According to binary-encounter-Bethe (BEB) theory on G0W0 levels//ωB97X-D3(BJ), gaseous TiF4(SMe2) (name: (dimethyl sulfide)tetrafluorotitanium) (remark: not checked against measurements) has a total electron ionization cross section at 100 eV of 17.1 Å², a total electron ionization cross section at 200 eV of 14.6 Å², a total electron ionization cross section at 500 eV of 9.18 Å² and a total electron ionization cross section at 1000 eV of 5.72 Å².
At the ωB97M-V//ωB97X-D3(BJ) level, the reactant complex of the gas-phase ligand exchange Ta(CH3)3Cl2 + SiCl(CH3)3 → Ta(CH3)2Cl3 + Si(CH3)4 (singlet) (remark: not checked against measurements) shows a H_rel (298 K, separated reactants as zero) of -15.6 kJ mol⁻¹.
At the ωB97M-V/SMD//B3LYP-D4 level, Ge-Si bond oxidation in SiGe (modeled as a GeH2F-SiH3 cluster) by peracetic acid (PAA) in aqueous solution (stepwise oxidation mechanism, 3 additional explicit waters, etchant concentration 1 mol/L) (remark: this method missed its lab check) shows an electronic energy of the reactant complex relative to the isolated reactants of -33.6 kJ mol⁻¹, an electronic energy of the Si–O bond-forming first transition state with respect to the separated reactants of 26.7 kJ mol⁻¹, an electronic energy of the intact-bond intermediate relative to the reactant asymptote of 17.8 kJ mol⁻¹, an electronic energy of the second transition state relative to the separated reactants (Ge-O forms, Ge-Si breaks, O-O breaks and H transfer) of 38.1 kJ/mol and a ΔE_elec of the product complex vs. separated reactants of -491.8 kJ mol⁻¹.
According to optB88-vdW//rev-vdW-DF2, MoCl4* + B* → MoCl3* + BCl* on Mo(321) predosed to 16.2 B per nm² (A = 1.11 nm²) (remark: the same calculation in rev-vdW-DF2 missed its lab check on clean surfaces' barriers; a pose with a barely broken bond is lower; an adsorbed state may be short-lived; it may split as it lands; the search may have missed a lower arrangement of the layer; only an estimate, as no saddle converged) has an E_act vs. separately adsorbed reactants of 0.06 eV.
At the optB88-vdW//rev-vdW-DF2 level, the reaction Ir(acac)(CO)2* → Ir(CH3C(O)CC(CH3)O)(CO)2* + H* on Ir(111) precovered with 11.2 Al per nm² (1.61 nm² cell, acac: acetylacetonate) (remark: the same calculation in rev-vdW-DF2 missed its lab check on clean surfaces' barriers; the surface itself rearranges; a bond is so stretched that an adsorbate may be little more than its pieces; the layer rearranges into a higher form than its reference, and a lower one may exist; it may split as it lands; the barrier may be far too high, as the path may not begin at the reactant's lowest pose; the search may have missed a lower arrangement of the layer; the barrier may be too low, as DFT didn't follow the whole path) shows a transition-state energy relative to the adsorbed reactant of 1.32 eV.
According to DFT (LDA), polar orthorhombic (Pca21) Hf0.5Zr0.5O2 with Sr on 3.12% of the cation sites and compensating vacancies on 1.56% of the O sites ((001) film at +2% biaxial strain, one quasi-random Zr16Hf15SrO63 cell, uniform polarization reversal with oxygen crossing the cation planes, through Pbcm) (remark: the same calculation in r2SCAN+rVV10 missed its lab check; real films switch at far lower fields) has an intrinsic coercive field from max. dE/dP along the path, forward switching of 16.2 MV/cm and an intrinsic coercive field for backward switching, from the steepest slope of the energy path of 16.2 MV/cm.
According to r2SCAN+rVV10, initially bare α-quartz SiO2(0001), closed by siloxane bridges, after replacing 7.0 O per nm² by S (cell area 1.44 nm²) has a ΔE_vac vs. the unmodified surface (referenced to the potential deep in the slab) of 0.00 eV.
According to DD-RSH-CAM, Pd on Al's site in InAl3As4 (space group P-43m) (an ordered alloy) (remark: less sure for a partly filled d or f shell) has a trap level E_t − E_v (+1/0) of 0.47 eV, a trap depth E_c − E_t (+1/0) of 1.79 eV, a trap level E_t − E_v (0/-1) of 0.84 eV, a trap depth E_c − E_t (0/-1) of 1.42 eV, a trap level E_t − E_v (-1/-2) of 1.57 eV and a trap depth E_c − E_t (-1/-2) of 0.69 eV.
At the RPBE//rev-vdW-DF2 level, the elementary step CHCCHCO* → CHCCH* + CO* on RuAl(110) with mixed Al/Ru termination (remark: not checked against measurements) shows a ΔE_r (each adsorbed species calculated separately) of -0.50 eV.
According to DFT-PBEsol, the band of the C-O stretch of CO bonded to Ni (one mode per cell) at the reacting site after the step Ni(CO)4 → Ni(CO)3* + CO* on Rh(111) with no preadsorbed species (simulation cell of 1.0 nm²) (remark: not checked against measurements; the product may have lower forms) has an infrared intensity I_⊥ (per cell, field perpendicular to the surface plane) of 430 km/mol.
At the ωB97M-V/SMD//B3LYP-D4 level, the third intermediate in the aqueous cleavage of the B-N bond of B(NH2)2-NHB(NH2)2 (a cluster model of boron nitride) by H3PO4 (3 further explicit waters, etchant at 1 mol/L, associative path; at this point: adduct) shows a B-N WBO (bond to leaving group) of 0.67, an IAO partial charge of the central B of 0.78 e, an IAO charge q(N) of the leaving atom of -0.70 e and a Wiberg bond order (WBO) of the new boron–oxygen bond of 0.83.
At the hybrid DFT (HSE06) level, a Na substitutional on Sc in C-type Sc2O3 (site 8a, first coordination shell 6 × O, average site–O distance 2.12 Å) (remark: a further charge may be stable) shows a most positive stable charge state of 2 e and a minimum stable charge q_min of -2 e.
At the r2SCAN+rVV10 level, monoclinic (P21/c) HfO2 with Ho on 12.5% of the cation sites and compensating vacancies on 3.12% of the O sites (stress-free, one quasi-random Hf28Ho4O62 cell) shows a Z*(Ho), mean of 3.89 e, a Z*(Hf), mean of 5.07 e and a Z*(O), mean of -2.54 e.
According to r2SCAN molecular dynamics, the recoil ejection of SiF2 from the surface of a-Si3N4 with NH2 and NH (reconstructed) + 6.9 HF nm⁻² (14.59 eV recoil of SiF2 as a whole along the outward surface normal, 2 Si-N bonds to the surface, Si 3.41 Å below the highest atom, 1.16 nm² cell, 0 K, single trajectory, departing fragment = kicked atoms plus any ligands still attached, minus any atoms that broke away) (remark: a learned potential made the glass) has a F_restore on the departing fragment, t = 158.86 fs of 0.47 eV/Å and a F_restore on the departing fragment, t = 209.94 fs of -0.33 eV/Å.
According to DD-PBE0 on HSE06 geometries, a Pt substitutional on Hf (Pt_Hf) in HfZrO4 (HZO) (space group #7) (polar orthorhombic phase, Hf and Zr in alternate (001) planes, charge -1, spin 1/2, about C1 symmetry, nucleus: Zr with 7 O at 2.03 to 2.28 Å, 3.22 Å from the atom with the most spin) (remark: not checked against measurements) has a C_Q(⁹¹Zr) of -32.7 MHz.
At the DFT (r2SCAN) level, an O atom (bonded to 4 Zn; 3.67 Å from the defect) at an O vacancy (charge +2; the missing O was bonded to 1 Ga and 2 Zn; nearest metals Ga at 1.8 Å, Zn at 2.1 Å, Zn at 2.5 Å, Zn at 3.2 Å and Zn at 3.6 Å) in amorphous Ga-Zn oxide (Ga:Zn = 1:5) (remark: such values missed their lab check; a learned potential made the glass) shows a C_Q(¹⁷O) of 1.60 MHz and a quadrupolar asymmetry of 0.59.
At the r2SCAN on rescaled PBEsol geometries level, a freestanding NW (wire axis ∥ [100], D = 0.59 nm) of Co (cobalt) (space group #225) (9-atom cell, competing spin state with max. moment magnitude 2.17 μ_B and Σm_i = 18.29 μ_B) shows an energy per 9-atom cell relative to the spin state with moments of up to 2.14 μB summing to 18.02 μB of 0.417 eV.
According to DFT (r2SCAN), a Ga atom (bonded to 5 O; 3.90 Å from the defect) at an O vacancy with two H 3.5 and 4.1 Å away (charge 0; as two H on metals; the missing O was bonded to 1 In and 2 Ga; the metals nearest to the vacant site are Ga at 2.0 Å, In at 2.0 Å, Ga at 2.3 Å, In at 3.0 Å and In at 3.5 Å) in a-In-Ga-O (cation ratio In:Ga = 1:2) (remark: such values missed their lab check; a learned potential made the glass) has a ⁷¹Ga C_Q of -17.4 MHz and a quadrupolar asymmetry of 0.54.
According to HSE06 (relaxed in HSE06), interstitial O in amorphous Ga-Zn oxide (Ga:Zn = 5:1) (at a site where it rests at charge 0 as a peroxide ion, with O bonded to Ga at 1.89 Å, and O bonded to Ga at 1.93 Å, Ga at 1.96 Å, Fermi level at the conduction band minimum, against ½O2) (remark: a learned potential made the glass; not checked against measurements, and a related check on crystals missed; one site in one model; a lower form of another sort isn't counted) has a formation energy at charge -1 of 0.08 eV.
According to ωB97M-V/SMD//B3LYP-D4, the reaction of the H2F3⁻ anion with Si(CH3)3–NHSiH3 (model compound for SiCN) that cleaves the Si–N linkage in water (adduct-free direct pathway, 1 M etchant, 3 added explicit waters) (remark: this method missed its lab check; ωB97M-V's Si-N barriers are far below those from measured etch rates) has a gas-phase electronic energy term in the Gibbs free energy barrier ΔG‡ at 25 °C of 61.0 kJ mol⁻¹, a continuum solvation term of the activation Gibbs energy ΔG‡ at 25 °C of -70.1 kJ mol⁻¹, a ZPE contribution to ΔG‡ at 25 °C of 10.0 kJ mol⁻¹, a thermal enthalpy correction to ΔG‡ (excluding ZPE) at 25 °C of 3.2 kJ mol⁻¹ and a −TΔ‡S (25 °C) of 48.0 kJ mol⁻¹.
At the r2SCAN-D4/SMD//B3LYP-D4 level, the cleavage of the Zr–O bond by H3PO4 in water for the Zr(OH)3-OZr(OH)3 cluster model of ZrO2 (1 further explicit water, [etchant] = 1 M, path with the metal binding the incoming group first) (remark: this method missed its lab check; includes the metal's uptake of water; the metal may hold too few waters; forms with a further bridge, which can be much lower, were left out) shows a Gibbs free energy change at 25 °C on going from the separated reactants to transition state 4 (breaking of the Zr-O bond) of -63.0 kJ mol⁻¹ and a Gibbs energy ΔG of the post-reactive complex relative to the reactants at infinite separation (25 °C) of -70.5 kJ mol⁻¹.
According to r2SCAN+rVV10, the etch step (*Ge)SiCl3 + H(g) → *Ge• + SiHCl3(g) (H• breaking the last Si-Ge back bond, from the Si side) on mono-H-terminated Ge(111), one H per top-layer Ge (cell area 1.25 nm²) has a ZPVE correction to ΔE_rxn (separated products relative to separated reactants) of 0.21 eV.
At the ωB97X-D3(BJ) level, the exit-channel complex of the gas-phase TiH2F2 + SiH4 → TiH3F + SiH3F ligand exchange (singlet spin state) shows a Mayer BO (Ti-H, longer additional reactant–reactant bond) of 0.24 and a Hirshfeld partial charge summed over the first reactant's atoms of -0.22 e.
At the DFT (r2SCAN) level, the B–Ge complex (B_Al–Ge_Al) in AlN (aluminum nitride) (charge +1, Cs symmetry, local vibrational mode: the 2nd highest of 2, in a phonon gap) (remark: its lab check passed, but had no case like this) shows a ν_harm of 596 cm-1 and an ω_harm (defect B: ¹¹B → ¹⁰B) of 600 cm-1.
According to ωB97M-V/SMD//B3LYP-D4, Ge–Si bond oxidation in Ge(OH)F2-SiH3 (SiGe cluster model) by aqueous H2O2 (stepwise oxidation mechanism, 3 additional explicit waters, etchant concentration 1 mol/L) (remark: this method missed its lab check; probably too high, as this functional overestimates saddles with a long O-O bond) has an electronic energy of the fifth transition state relative to the separated reactants (Ge-O forms, O-O breaks and 3 H transfers) of -4.4 kJ/mol.
According to hybrid DFT (HSE06), a Mg substitutional on Hf (Mg_Hf) in ferroelectric orthorhombic hafnia (charge -1, spin 1/2, about C1 symmetry, nucleus: O with 3 Hf at 2.02 to 2.21 Å, 2.6 Å from the atom with the most spin) (remark: this charge is never the stable one; the electron may be partly the host's own) has a smallest-magnitude principal value of the ¹⁷O hyperfine tensor of -0.95 MHz, a principal component of A(¹⁷O) with the second-largest magnitude of -1.14 MHz, a largest-magnitude principal value of the ¹⁷O hyperfine tensor of -35.8 MHz and a core-polarization contribution to the ¹⁷O isotropic hyperfine coupling constant of 9.65 MHz.
At the binary-encounter-Bethe (BEB) theory on G0W0 levels//ωB97X-D3(BJ) level, gaseous SiH3(OtBu) (name: (tert-butoxy)silane) (remark: not checked against measurements) shows a total electron ionization cross section at 12 eV of 0.214 Å², a total electron ionization cross section at 15 eV of 1.71 Å², a total electron ionization cross section at 20 eV of 5.66 Å², a total electron ionization cross section at 30 eV of 11.5 Å², a total electron ionization cross section at 50 eV of 16.3 Å² and a total electron ionization cross section at 70 eV of 17.3 Å².
According to r2SCAN with a full core hole, an O atom (neighbours Ga at 1.82 Å (which has 4 O), Ga at 1.84 Å (4 O), Zn at 2.09 Å (5 O)) in amorphous mixed oxide of indium, gallium and zinc in the atomic proportions 2:3:1 (defect-free, melt-quenched sample 5, broadened by 1 eV, energy scale aligned to the experimental peak of ZnO) (remark: such values missed their lab check; a learned potential made the glass) has an oxygen K-edge XAS onset (0.25 Mb cross-section threshold) of 532.37 eV, a center of gravity of the O K-edge absorption from 528 to 548 eV of 538.91 eV, a 1st peak energy in O K-XANES (of 4 peaks) of 534.8 eV, a photon energy of O K-edge absorption peak 2 of 4 of 538.0 eV, an O K-edge XANES peak position (peak 3 of 4) of 543.0 eV and a position of the 4th of 4 absorption peaks at the O K edge of 545.9 eV.
According to r2SCAN+rVV10, an O atom (in NO; bonded to N) of reacted NO (inserted into a surface Si-Si bond) on Si(100)-(2×1):H with H–Si–Si–H dimers (surface concentration Γ = 0.85 nm⁻²) (remark: other products may be lower) has an O-N bond distance of 1.31 angstrom and a height z (z = 0 at the top heavy atom of the adsorbate-free surface) of 1.7 angstrom.
According to ωB97X-D3(BJ), gaseous Pt(CO)2(PMe3) (name: dicarbonyl(trimethylphosphine)platinum) has a Pt Hirshfeld charge of 0.00 e, a Hirshfeld charge q(CO) of each carbonyl ligand of -0.10 e and a Hirshfeld charge on the trimethylphosphine ligand of 0.20 e.
At the HSE06 ΔSCF on r2SCAN geometries level, a hydroxyl's O at interstitial H (charge -1; with two electrons trapped on metals) in a-In-Zn-O (cation ratio In:Zn = 5:1) (remark: a learned potential made the glass; most sites may ionize in a larger cell; some sites aren't minima in HSE06; most sites include a lasting rearrangement of the glass; most sites are probably less stable than at charge +1) shows a 1σ of the O 1s CLS (N = 29 sites) of 0.46 eV.
According to PBEsol on HSE06 geometries, a Li substitutional on Mg (Li_Mg) in MgO (magnesia) (charge 0, spin 1/2, about C4v symmetry, nucleus: O with 5 Mg at 2.06 to 2.09 Å and 1 Li at 2.15 Å, 3.0 Å from the atom with the most spin, mean of 4 alike) (remark: HSE06, which gave the structure, may spread the hole too far) has an isotropic part of the ¹⁷O hyperfine tensor of -1.43 MHz, an anisotropic ¹⁷O hyperfine coupling constant b (A∥ = a + 2b) of -6.97 MHz, an oxygen-17 quadrupole coupling constant (QCC) of -0.88 MHz and a spin density integrated over the atom's Voronoi cell of 0.045 electrons.